r2SCAN+rVV10//rev-vdW-DF2 run on CH3NH* dissociation into CH3* and NH* on Mo(110) (remark: not checked against measurements) finished: reaction energy (each species adsorbed separately) = -1.51 eV